DFT results

CH3O on the DMBD-covered Ru(0001) surface (1.3 DMBD nm⁻²), 1.59 nm² cell, dmbd: 2,3-dimethylbutadiene
functional: RPBE//rev-vdW-DF2
remark: the same calculation in rev-vdW-DF2 missed its lab check on clean surfaces
formation energy referenced to gas-phase CH4, H2O and H2: 1.28 eV